DFT results

ZrRu6P4 [No. 187], neutral phosphorus antisite on the ruthenium site (P(Ru)) (4-fold site), supercell of 33 atoms
functional: r²SCAN
mean outward NN displacement Δr around the defect: 0.171 Å
maximum displacement of a host atom from its unrelaxed position: 0.487 Å

Cd2HgTe3(100) slab [No. 31], 4.6-Å-thick slab
functional: GGA-PBEsol
E_surf: 0.20 J/m²

AgSn5Sb4 [No. 69], indium replacing tin (In(Sn)) (next to 1 Ag and 5 Sb), 1 out of 15
functional: r²SCAN+D3(BJ)-ATM
substitution energy E_sub: -0.16 eV

Ru5NiIr5Co [Imm2]
functional: PET-OMat-S (machine-learned potential)
B_0: 278 GPa

Hf2TaSe4Te2 [No. 12]
functional: r²SCAN+D3(BJ)
V/N: 26.3 Å^3/atom

B1 TaC, yttrium replacing tantalum (Y(Ta)), 1 out of 16
functional: LDA
density of electronic states g(E) within roughly 0.4 eV on either side of the Fermi level: 0.327 states/eV per atom

WRuCu2Al6 [No. 38], neutral ruthenium antisite on the aluminum site (Ru(Al)) (site 3 of 6), 30 atoms per supercell, pure elements as reference
functional: r²SCAN
defect formation energy: -0.70 eV

PbGeTeO6 [P312]
functional: SevenNet-0 (machine-learned potential)
elastic stiffness c44: 32.37 GPa
ν_H: 0.312
longitudinal wave velocity of the polycrystalline aggregate: 4.795 km/s
v_t (polycrystal): 2.505 km/s
Debye temperature derived from elastic moduli: 344.0 K

HfPtAl [P-62c], neutral Hf vacancy, 36-atom cell, from the pure elements
functional: HSE
remark: doubtful: it includes the strain energy of another functional's geometry
defect formation energy: 3.83 eV

Zr4IrPtNi2Ge8 [Cm]
functional: MACE-MPA-0 (machine-learned potential)
V/N: 17.8 Å^3/atom

SrGe3 [No. 139]
functional: optB88-vdW
density of electronic states g(E) within roughly 0.4 eV on either side of the Fermi level: 0.423 states/eV per atom

CsNi2F6 [No. 141], neutral cesium vacancy (V(Cs)), supercell of 36 atoms
functional: GGA-PBEsol
density of electronic states g(E) within roughly 0.4 eV on either side of the Fermi level: 0.369 states/eV per atom
spin polarisation of the electronic states near the Fermi level: 12.72 %
net spin magnetic moment per cell: 11 Bohr magnetons
highest spin moment of any atom: 1.151 Bohr magnetons

zinc-blende ZnSe [F-43m], Zr substituting for Zn, 1 in 16
functional: r²SCAN+D3(BJ)
net spin magnetic moment per cell: 1.926 Bohr magnetons
highest spin moment of any atom: 1.074 Bohr magnetons

Rb5AgSb2 [No. 166], neutral rubidium antisite on the silver site (Rb(Ag)), supercell of 32 atoms
functional: HSE
remark: doubtful
calculated largest eigenvalue gap in the neighborhood of the Fermi level: 0.967 eV

ordered Hf0.75Ti0.25S1.25Se0.75 [No. 8], two-dimensional structure, number of layers: 1
functional: mBEEF
ionization potential (IP): 6.43 eV

Fe5Co(11-20) slab [No. 164], 4.0-Å-thick slab
functional: r²SCAN
vacuum work function: 4.87 eV